First-principles data

Formula; Case; Method; Remark; Result
transition state of the gas-phase abstraction Ni(dmap)2 + H → Ni(CH3N(CH3)CHCH(CH3)O)(dmap) + H2; "doublet path; dmap: 1-dimethylamino-2-propoxide"; ωB97X-D3(BJ); spin-contaminated; "C···H separation in the bond undergoing cleavage 1.37 angstrom; breaking-bond C-H MBO 0.45; H–H bond-forming distance 0.96 angstrom; H-H Mayer bond order (forming bond) 0.52"
BF₃/Si₀.₅Ge₀.₅(100) adsorption system, clean p(2×2) substrate with buckled dimers; coverage 0.82 per nm², intact; r2SCAN+rVV10; "one random arrangement of the alloy; at best metastable, as a reacted form is lower in r2SCAN+rVV10"; "Q_Bader(adsorbate), net -0.08 e; adsorption-induced vacuum level shift 0.08 eV"
Au adatom on a freestanding 1T-phase SnSe₂ monolayer; -; rev-vdW-DF2; such values missed their lab check; "(+/0) defect level above the top of the valence band 0.39 eV; (+/0) defect level below the bottom of the conduction band 0.33 eV; absolute (+1/0) transition level (vacuum level = 0) -5.79 eV"
Zn_Mo in the first atomic plane of stepped Mo(321); -; rev-vdW-DF2; this method missed its lab check on pure metals; "substitution energy of Zn for Mo relative to bulk Zn and bulk Mo -0.89 eV; impurity segregation energy, E(this site) − E(same site type 4.0 Å deep) -1.44 eV"